First-principles data

| crystal | symmetry | system | theory | result |
|---|---|---|---|---|
| Na₂S₂Zn | Ibam, no. 72 | - | r2SCAN | electronic permittivity by r2SCAN 3.97 |
| Cu₃PS₂Se₂ | C2, no. 5 | temperature: 300, mass of: P, mass: 74.9 | Boltzmann equation in r2SCAN, with P's mass set to 74.9 | share of the lattice thermal conductivity that is tunnelling between modes at 300 K by the Boltzmann equation in r2SCAN, with one element's mass changed 3.75 %; share of the heat-carrying phonons' scattering that is by four-phonon collisions at 300 K by the Boltzmann equation in r2SCAN, with one element's mass changed 12.1 %; free path beyond which half of the heat is carried at 300 K by the Boltzmann equation in r2SCAN, with one element's mass changed 87.1 nm; lattice thermal conductivity along a at 300 K by the Boltzmann equation in r2SCAN, with one element's mass changed 3.57 W/(m K); lattice thermal conductivity along b at 300 K by the Boltzmann equation in r2SCAN, with one element's mass changed 2.87 W/(m K); lattice thermal conductivity along c at 300 K by the Boltzmann equation in r2SCAN, with one element's mass changed 3.42 W/(m K) |